Simulation summary

Task: estimate the a fit to the RPA's screening (on r2SCAN's bands) result for half-Heusler ScPtSb.
Answer: inverse range of the screening 1.35 Å⁻¹